DFT results

1. α-Al2O3 (0001) surface after substituting 2 F for O at 0.7 per square nanometre, starting from the bare surface, recoil ejection of AlF from the surface, 15.34 eV kick of the AlF group as a whole away from the surface along its normal, attached through 2 Al-O and 1 Al-F bonds, Al 1.63 Å below the topmost atom, 1.37 nm² cell at 0 K, one trajectory: r2SCAN molecular dynamics magnetic moment within the AlF's atomic spheres (at 6.76 fs) 0.00 μB, magnetic moment within the AlF's atomic spheres (at 13.87 fs) 0.00 μB, magnetic moment within the AlF's atomic spheres (at 23.78 fs) 0.00 μB, magnetic moment within the AlF's atomic spheres (at 35.99 fs) 0.35 μB, magnetic moment within the AlF's atomic spheres (at 52.59 fs) 0.23 μB, magnetic moment within the AlF's atomic spheres (at 74.12 fs) 0.06 μB